According to DFT-r2SCAN, CaBa₄Te₅ (space group I4/mmm, #139) has a lowest optical phonon frequency at Γ (imaginary shown as negative) of 26.99 cm⁻¹, an average high-frequency dielectric constant of 5.431 and a long-wavelength index of refraction (isotropic average) of 2.330.
According to MACE-MPA-0 (machine-learned potential), Ga₄NP₂Sb (space group P3m1, #156) (+1% uniaxial strain along [1-100]) has a lowest optical phonon frequency at Γ (imaginary shown as negative) of 41.41 cm⁻¹.
According to rVV10, AuS₂I (space group C222₁, #20) has a lowest optical phonon frequency at Γ (imaginary shown as negative) of 26.58 cm⁻¹.
At the rVV10 level, TiSHI (space group R3m, #160) shows a lowest optical phonon frequency at Γ (imaginary shown as negative) of 121.2 cm⁻¹.
At the rVV10 level, 1T-niobium ditelluride (at 0.5 GPa) shows a lowest optical phonon frequency at Γ (imaginary shown as negative) of 104.4 cm⁻¹.
According to HSEsol, Pd₂Nb (space group I4/mmm, #139) has a lowest optical phonon frequency at Γ (imaginary shown as negative) of 148.2 cm⁻¹.
According to MACE-MPA-0 (machine-learned potential), ZnLi₂Sc₃ (space group P4/mmm, #123) has a lowest optical phonon frequency at Γ (imaginary shown as negative) of 86.24 cm⁻¹.
At the DFT-r2SCAN level, AgCsPo (space group P4/nmm, #129) shows a lowest optical phonon frequency at Γ (imaginary shown as negative) of 16.34 cm⁻¹.